Calculated properties

LDA run on half-Heusler ErNiSb, -1.5% biaxial strain in the (001) plane finished: magnetic moment = 0.9 μB per atom
LDA run on Ga2SeTe [Cm, monoclinic] finished: electron effective mass = 0.08 electron masses
vdW-DF-C09 run on one-dimensional long-period superstructure PdCu3 [P4/mmm] finished: density of states within about 0.4 eV of the Fermi level = 0.284 states/eV per atom
PBEsol run on ReS4Zn [P2/m, monoclinic], at 3 GPa finished: lattice constant a = 4.673 Å, lattice constant b = 3.627 Å, lattice constant c = 5.717 Å, density = 6.509 g/cm³, mean distance to the nearest neighbour = 2.268 Å, shortest distance from Re to its first shell of neighbours = 2.315 Å
PBE run on Ag2Bi2S3Te3 [Cm, monoclinic] (remark: doubtful: it includes the strain energy of another functional's geometry) finished: formation energy = 0.0 eV per atom
PET-OMat-S (machine-learned potential) run on AgCoCu2 [Pmm2, orthorhombic] finished: formation energy = 0.3 eV per atom
PBE run on HfNbSe6Zr, sheet, -0.75% biaxial strain in its plane finished: work function = 5.1 eV
WC run on MgCdSTe [P3m1], +1% biaxial strain in the (0001) plane finished: calculated smallest direct gap = 0.542 eV
r2SCAN run on A15 IrMo3, -1.5% biaxial strain in the (110) plane finished: density of states within about 0.2 eV of the Fermi level = 1.121 states/eV per atom, energy relative to the unstrained cell = 10.19 meV/atom, mean in-plane stress, positive in tension = -6.897 GPa
MACE-MPA-0 (machine-learned potential) run on CrAl2B6 [R-3m] finished: formation energy = -0.1 eV per atom
rev-vdW-DF2 run on Ni4PtSi5 [P4/mmm, tetragonal] finished: calculated band gap = 0.0 eV
LDA run on Si2CGe [P-4m2], +2% biaxial strain in the (001) plane finished: density of states within about 0.2 eV of the Fermi level = 0.145 states/eV per atom, energy relative to the unstrained cell = 6.720 meV/atom, mean in-plane stress, positive in tension = 3.394 GPa